When triclinic CrV5(PO4)6 (P1) is calculated with r²SCAN+U, the compression modulus is 161 GPa. We ran r2SCAN on hexagonal Zr4SbAs2P (P-6m2) and found that its ρλ along the worst axis is 63.7 ×10⁻¹⁶ Ω m².